scalar-relativistic r2SCAN gives an isolated pair of neutral Mn atoms (lowest electronic state found, spin-unrestricted) a ⟨S^2⟩ at 1.1 Å separation of 2.01, a ⟨S^2⟩ at 1.2 Å separation of 2.01, a ⟨S^2⟩ at 1.3 Å separation of 2.01, a ⟨S^2⟩ at 1.4 Å separation of 2.01, a ⟨S^2⟩ at 1.5 Å separation of 2.01 and a ⟨S^2⟩ at 1.6 Å separation of 1.34.

scalar-relativistic r2SCAN gives a single gas-phase pair of neutral Rh and Xe atoms (lowest electronic state found, unrestricted calculation) a ⟨S^2⟩ at 2.4 Å separation of 0.76 and a ⟨S^2⟩ at 2.6 Å separation of 0.78.